{"compound": "K2MnF6", "space_group": "Fm-3m", "system": "Sr substituting for K, 1 in 8", "method": "r²SCAN+rVV10", "substitutional energy [eV]": -2.62}
{"compound": "GeP", "system": "As substituting for P in a sheet, 1 in 18", "method": "SCAN", "remark": "doubtful: it includes the strain energy of another functional's geometry", "substitutional energy [eV]": -0.04}
{"compound": "Bi6Sb3AsSe4", "space_group": "P1", "method": "PBEsol", "ΔEf [eV per atom]": -0.09}
{"compound": "Zr2Ti5NiSi8", "space_group": "Pm", "system": "neutral Si vacancy (site 1 of 8), 32 atoms/cell", "method": "PBEsol", "density of electronic states g(E) within roughly 0.4 eV on either side of the Fermi level [states/eV per atom]": 0.589}
{"compound": "TaCo", "space_group": "P63/mmc", "method": "HSE06", "density of electronic states g(E) within roughly 0.4 eV on either side of the Fermi level [states/eV per atom]": 0.846}
{"compound": "La2Rh3PtP4", "space_group": "C222", "method": "r2SCAN", "density of electronic states g(E) within roughly 0.4 eV on either side of the Fermi level [states/eV per atom]": 0.482}
{"compound": "ordered In0.625Ga0.375Se0.625S0.375", "space_group": "P3m1", "system": "substitutional Hg on the Ga site (site 2 of 3), dopant: Hg, 11.1%", "method": "DD-r²SCANH", "remark": "doubtful", "net spin magnetic moment per cell [Bohr magnetons]": 1}
{"compound": "SrPd2Al(10-10)", "space_group": "R-3m", "system": "t_film = 10.0 Å", "method": "r2SCAN", "work function φ [eV]": 3.32}
{"compound": "CrWN2", "space_group": "R3m", "system": "(11-20) surface, 8.5 Å film", "method": "HISS", "remark": "not the ground state", "maximum spin magnetic moment on a single atom [Bohr magnetons]": 3.353}
{"compound": "YbIn3", "system": "thin (111)-oriented layer, ca. 8 Å thick, outermost indium exchanged for tin", "method": "MS-B86bl", "work function φ [eV]": 3.76}
{"compound": "W6PCl17", "space_group": "Imm2", "method": "r2SCAN", "calculated max. energy gap near EF [eV]": 0.384, "calculated HOMO-LUMO gap [eV]": 0.000}
{"compound": "cesium manganese chloride (CsMnCl3)", "space_group": "Pm-3m", "method": "LDA", "maximum spin magnetic moment on a single atom [Bohr magnetons]": 4.150}
{"compound": "rhombohedral indium(III) oxide(0001)", "system": "t_film = 9.7 Å", "method": "HSE06", "mean NN distance [Å]": 2.073, "film thickness t from the outermost nuclear positions [Å]": 7.597, "smallest interatomic separation [Å]": 1.979}
{"compound": "Pd6NiAg", "space_group": "P4/mmm", "method": "PBEsol", "density of electronic states g(E) within roughly 0.4 eV on either side of the Fermi level [states/eV per atom]": 1.350, "spin polarization near EF [%]": -29.32, "maximum spin magnetic moment on a single atom [Bohr magnetons]": 0.860}
{"compound": "SbSeCl", "space_group": "P21/m", "method": "GW (G₀W₀@PBE)", "calculated bandgap energy [eV]": 1.32}
{"compound": "D019 Ti3Sn(0001)", "system": "t_film = 4.7 Å", "method": "r2SCAN", "calculated bandgap energy [eV]": 0.00}
{"compound": "Ca2AuGa", "space_group": "Fm-3m", "system": "substitutional Al on the Ga site, substitution level 1/8", "method": "PBEsol", "substitutional energy [eV]": 0.58}
{"compound": "InAl5Sb6", "space_group": "P3m1", "system": "Sn substituting for In, 1 in 4", "method": "r2SCAN", "substitutional energy [eV]": 1.25}
{"compound": "MnCu2Ga(110)", "space_group": "Fm-3m", "system": "t_film = 8.3 Å", "method": "BEEF-vdW", "density of electronic states g(E) within roughly 0.2 eV on either side of the Fermi level [states/eV per atom]": 0.450, "maximum spin magnetic moment on a single atom [Bohr magnetons]": 3.916}
{"compound": "HfLi4Hg", "space_group": "C2/m", "method": "PBEsol", "mean atomic volume [Å³ per atom]": 18.1}
{"compound": "FePdNi4(100)", "space_group": "C2/m", "system": "t_film = 11.3 Å", "method": "r2SCAN", "mean NN distance [Å]": 2.449, "film thickness t from the outermost nuclear positions [Å]": 9.977, "smallest interatomic separation [Å]": 2.379}
{"compound": "ordered Cd0.2Hg0.8Se0.6S0.4", "space_group": "P1", "method": "PBEsol", "ΔH_mix relative to CdHg4Se5 (I-4) and CdHg4S5 (I-4) [meV atom⁻¹]": 4.707}
{"compound": "Tl2ZrBr6", "system": "thin (001)-oriented layer, thickness ≈ 12 Å, indices referred to the ordered cell", "method": "N12-SX", "calculated bandgap energy [eV]": 3.66}
{"compound": "CaIn2PbBr6", "space_group": "R3", "method": "HSE06", "ΔEf [eV per atom]": -1.29}